{"compound": "ordered HgSe0.25S0.75", "space_group": "Cm, No. 8", "method": "MACE-MPA-0 (machine-learned potential)", "Hill shear modulus [GPa]": 13.62, "VRH Young's modulus [GPa]": 37.09, "enthalpy of mixing ΔH_mix from the P63mc end members HgSe and HgS [meV atom⁻¹]": 1.437, "polycrystalline Poisson's ratio ν (Hill average)": 0.362, "polycrystalline longitudinal sound velocity [km s⁻¹]": 2.951, "transverse wave speed cT in a polycrystalline solid [km s⁻¹]": 1.373}
{"compound": "cobalt(III) chloride (CoCl3)", "system": "neutral Co vacancy in a sheet, 32 atoms/cell", "method": "r²SCAN+rVV10", "remark": "doubtful: the cell isn't fully relaxed", "E_vac − E_VBM [eV]": 7.3}